Q: What does transition-state theory on r²SCAN+rVV10 give for the reaction C6H5S* + H2O → PhSH + OH* at a full inhibitor layer of benzenethiol (bound by PhSH → C6H5S* + ½ H2; 5.4 per nm²) on pristine Cu(111) (surface cell area 1.48 nm², p = 10 Pa) (remark: this method missed its lab check on layers' densities and losses; includes a rearrangement of the surface; the loss may only thin the layer)?
A: The base-10 logarithm of the per-site net rate in s⁻¹ at 150 °C, assuming no competing reactions is -5.8, the base-10 logarithm of the per-site net rate in s⁻¹ at 250 °C, assuming no competing reactions is -4.4, the base-10 logarithm of the per-site net rate in s⁻¹ at 350 °C, assuming no competing reactions is -3.5 and the base-10 logarithm of the per-site net rate in s⁻¹ at 450 °C, assuming no competing reactions is -2.8.

Task: estimate the transition-state theory on optB88-vdW//r²SCAN+rVV10 result for the reaction OctPO3H2 → C8H18O3P* + H* (by O-H scission; OctPO3H2 = octylphosphonic acid) on amorphous HfO2 with 6.7 OH per nm² (2.39 nm² cell, gas at 10 Pa) (remark: r2SCAN+rVV10 missed its lab check on sticking probabilities; a lower path may exist; one patch of a glass that a learned potential made; the product can fall back, so it assumes a further step that takes 1 s; with estimated vibrations).
Answer: base-10 logarithm of the per-site net rate in s⁻¹ at 150 °C, assuming no competing reactions 4.1, base-10 logarithm of the per-site net rate in s⁻¹ at 250 °C, assuming no competing reactions 3.6, base-10 logarithm of the per-site net rate in s⁻¹ at 350 °C, assuming no competing reactions 2.9 and base-10 logarithm of the per-site net rate in s⁻¹ at 450 °C, assuming no competing reactions 0.7